YPd4As2 (space group P42/mnm) by r²SCAN → bulk modulus 144 GPa
Bi₃Ca₆As (space group P2₁/c) by r2SCAN+rVV10 → bulk modulus 34 GPa
BiGaPt₂Hf₂ (space group I4̄2d) by r²SCAN → bulk modulus 142 GPa
ZnAg₂GeTe₄ (space group I4̄) by r2SCAN+rVV10 → bulk modulus 49 GPa
Tl6SBr4 (space group P4/mnc) by r2SCAN+rVV10 → bulk modulus 20 GPa
C₂H₆BaN₈O₄ (space group C2/c) by r2SCAN+rVV10 → bulk modulus 38 GPa
InAg₂Se₂S (space group Cc) by r2SCAN+rVV10 → bulk modulus 58 GPa
Bi₁₂Pt₄Sr (space group Im3̄) by r2SCAN+rVV10 → bulk modulus 76 GPa
CaSb4O4(SO4)2(OH)2·2H2O (space group C2/c) by r2SCAN+rVV10 → bulk modulus 47 GPa
CuCo₂P₂O₈ (space group P1̄) by r2SCAN+U → bulk modulus 96 GPa
Tl3TaSeS3 (space group R3m) by r2SCAN+rVV10 → bulk modulus 27 GPa
BaCaMgSbP (space group Cmc21) by r2SCAN+rVV10 → bulk modulus 42 GPa
Ru₄YSi₂ (space group P4₂/mnm) by r²SCAN → bulk modulus 217 GPa
ClF₆B (space group P2₁/c) by r2SCAN+rVV10 → bulk modulus 16 GPa
Al₂CrV₃ (space group Cmmm) by r²SCAN → bulk modulus 107 GPa
Sn₃Te₄ (space group R3̄m) by r2SCAN+rVV10 → bulk modulus 32 GPa